Simulation summary

With HISS, we obtain for an O vacancy near the interface of SiO2 on Si3N4 (model 2) (2.2 Å into the amorphous SiO2 from interface 1, at a site bonded to 2 Si) (remark: one site in one model; the same calculation in HSE06 missed its lab check) a (+2/0) charge transition level above the a-Si₃N₄ VBM of 0.71 eV and a (0/-1) charge transition level above the a-Si₃N₄ VBM of 4.73 eV.